Simulation summary

Pd on Al's site at the intrinsic stacking fault on (111) in Al [Fm-3m] was studied in RPBE on rescaled r²SCAN geometries (VASP) (remark: not checked against measurements), where its segregation energy (on the site nearest the fault plane, negative if bound) equals 0.055 eV and its segregation energy (on the lowest site near the fault, negative if bound) equals -0.047 eV.
Germanium on an antimony site at an antiphase domain boundary lying on (110) in Ga1 Sb1 [F-43m, cubic] (defect charge of -1) was studied in r²SCAN (VASP) (remark: not checked against measurements), where its segregation energy (on the site nearest the fault plane, negative if bound) equals -0.107 eV.
Within HSE06 on r²SCAN geometries (VASP), Hf on Ge's site at the intrinsic stacking fault on (111) in Ge [Fd-3m] (charge 0) (remark: not checked against measurements) is found to have a segregation energy (on the site nearest the fault plane, negative if bound) of -0.193 eV.
Within PBEsol on r²SCAN geometries, substitutional N solute on the C site at a coherent (111) twin boundary in C [Fd-3m, cubic] (0 charge state, its own carrier present, heavy-doping regime) (remark: not checked against measurements) is found to have a segregation energy (on the site nearest the fault plane, negative if bound) of -0.021 eV and a segregation energy (on the lowest site near the fault, negative if bound) of -0.110 eV.
Substitutional Mn on the Zn site at the (11-20) prismatic stacking fault in O1 Zn1 [P63mc, hexagonal] (1/2[1-101] shift, net charge 0 in units of the elementary charge) was studied in PBEsol on r²SCAN geometries (remark: not checked against measurements), where its segregation energy (on the site nearest the fault plane, negative if bound) equals -0.078 eV.
S_Se at the (111) intrinsic stacking fault in Se1 Zn1 [F-43m, cubic] (defect charge of 0) was studied in DFT (r2SCAN) (remark: not checked against measurements), where its segregation energy (on the site nearest the fault plane, negative if bound) equals 0.003 eV, its segregation energy (on the lowest site near the fault, negative if bound) equals 0.001 eV and its change in the fault energy per 1% of sites (estimated for a dilute random solution) equals -0.1 mJ/m².
Within DFT (r2SCAN), N interstitial at the (111) CTB in Ru [Fm-3m, cubic] (remark: not checked against measurements) is found to have a segregation energy (on the lowest site in the fault, negative if bound) of 0.888 eV and a segregation energy (on the lowest site near the fault, negative if bound) of 0.053 eV.
C in place of one Co atom 0.1 Å below the Co/Si-terminated CoSi(100) surface (C relaxes off the site) was studied in r²SCAN+rVV10 on rescaled rev-vdW-DF2 geometries (remark: the same calculation in rev-vdW-DF2 missed its lab check on pure metals; the slab may have a lower magnetic state; reference state: run without spin, though it may be magnetic), where its segregation energy (from the like site 4.3 Å deep, negative if this site is favored) equals -2.24 eV.
Substitutional Bi solute on the Si site at a coherent (111) twin boundary in C1 Si1 [F-43m, cubic] (twinned by rotation, not reflection, net charge +1) was studied in HSE06 on r²SCAN geometries (remark: not checked against measurements), where its segregation energy (on the site nearest the fault plane, negative if bound, from the side of the polar fault on which the guest's energy is lower) equals 0.066 eV and its segregation energy (on the lowest site near the fault, negative if bound, from the side of the polar fault on which the guest's energy is lower) equals -0.003 eV.
Iron on an aluminum site at an antiphase domain boundary lying on (110) in Al1 Ir1 [Pm-3m, cubic] (1/2[1-11] shift, after a sideways translation away from the ideal geometry) was studied in PBEsol on r²SCAN geometries (remark: not checked against measurements), where its segregation energy (on the site nearest the fault plane, negative if bound) equals 0.091 eV and its segregation energy (on the lowest site near the fault, negative if bound) equals 0.005 eV.
Within RPBE on r²SCAN geometries, substitutional Ga solute on the W site at a coherent (112) twin boundary in W [Im-3m, cubic] (remark: not checked against measurements) is found to have a segregation energy (on the site nearest the fault plane, negative if bound) of 0.048 eV and a segregation energy (on the lowest site near the fault, negative if bound) of -0.299 eV.
Niobium on a nickel site at an antiphase domain boundary lying on (110) in Al1 Ni1 [Pm-3m, cubic] (1/2[1-11] shift, after a sideways translation away from the ideal geometry) was studied in RPBE on r²SCAN geometries (remark: not checked against measurements), where its segregation energy (on the site nearest the fault plane, negative if bound) equals -0.449 eV.
Within PBEsol on r²SCAN geometries, As on N's site at the I1 stacking fault on (0001) in AlN [P63mc] (charge 0) (remark: not checked against measurements) is found to have a segregation energy (on the site nearest the fault plane, negative if bound) of -0.236 eV.
Y replacing Au at the peak of the γ-surface path for a 1/6[11-2] displacement on (111) in Au [Fm-3m, cubic] was studied in RPBE on r²SCAN geometries (remark: not checked against measurements), where its segregation energy (on the site nearest the fault plane, negative if bound) equals -0.072 eV.
Within DFT (r2SCAN), Mn on Al's site at the coherent twin boundary on (111) in Al3Sc [Pm-3m] (remark: not checked against measurements) is found to have a segregation energy (on the site nearest the fault plane, negative if bound) of -0.050 eV and a change in the fault energy per 1% of sites (estimated for a dilute random solution) of -1.4 mJ/m².
Within DFT (r2SCAN), interstitial H at the coherent twin boundary on (111) in ZnTe [F-43m] (a rotation twin, charge +1) (remark: not checked against measurements) is found to have a segregation energy (on the lowest site in the fault, negative if bound, from the side of the polar fault on which the guest's energy is lower) of -0.022 eV.
In_Al in Al3Ti(110) (Al termination, depth 1.1 Å) was studied in BEEF-vdW on rescaled rev-vdW-DF2 geometries (remark: the same calculation in rev-vdW-DF2 missed its lab check on pure metals; reference state: not fully relaxed), where its segregation energy (from the like site 4.0 Å deep, negative if this site is favored) equals -0.45 eV.
Within RPBE on r²SCAN geometries, Mg substituting for Al at the unstable stacking fault for [001] slip on the (110) plane of Al1 Ru1 [Pm-3m, cubic] (remark: not checked against measurements; the straight path's top, though a path that relaxes sideways is lower) is found to have a segregation energy (on the site nearest the fault plane, negative if bound) of -0.151 eV and a segregation energy (on the lowest site near the fault, negative if bound) of -0.164 eV.
Within PBEsol on r²SCAN geometries, gallium on the tantalum sublattice at the (0001) stacking fault in Si2 Ta1 [P6222, hexagonal] (R = 1/6[2-1-10]) (remark: not checked against measurements; a lower structure may be missing) is found to have a segregation energy (on the site nearest the fault plane, negative if bound) of -0.028 eV and a segregation energy (on the lowest site near the fault, negative if bound) of -0.190 eV.
P replacing Ti at the peak of the γ-surface path for a 1/3[-12-10] displacement on (10-10) in Ti [P63/mmc, hexagonal] was studied in PBEsol on r²SCAN geometries (remark: not checked against measurements; the reference site may not be converged), where its segregation energy (on the site nearest the fault plane, negative if bound) equals 0.449 eV and its segregation energy (on the lowest site near the fault, negative if bound) equals -0.279 eV.
Within DFT (r2SCAN), substitutional C solute on the As site at a coherent (111) twin boundary in As1 In1 [F-43m, cubic] (twinned by rotation, not reflection, net charge -1) (remark: not checked against measurements) is found to have a segregation energy (on the site nearest the fault plane, negative if bound, from the side of the polar fault on which the guest's energy is lower) of 0.031 eV and a segregation energy (on the lowest site near the fault, negative if bound, from the side of the polar fault on which the guest's energy is lower) of 0.011 eV.
Within HSE06 on r²SCAN geometries (VASP), Ca on Ga's site at the intrinsic stacking fault on (111) in GaAs [F-43m] (charge -1) (remark: not checked against measurements; uncertain by about 0.005 eV from the potential step across the fault) is found to have a segregation energy (on the site nearest the fault plane, negative if bound, from the side of the polar fault on which the guest's energy is lower) of -0.166 eV.
a single In-for-Ni substitution (site depth 0.7 Å) in Ni-terminated δ-Ni2Si(100) (unit cell with b < a < c, In leaves the site during geometry optimization) was studied in BEEF-vdW on rescaled rev-vdW-DF2 geometries (remark: the same calculation in rev-vdW-DF2 missed its lab check on pure metals; reference state: a host atom moved far off its site), where its segregation energy (from the like site 3.8 Å deep, negative if this site is favored) equals -2.65 eV.
Within RPBE on r²SCAN geometries, F interstitial at the (111) intrinsic stacking fault in Rh [Fm-3m, cubic] (remark: not checked against measurements) is found to have a segregation energy (on the lowest site in the fault, negative if bound) of -0.035 eV.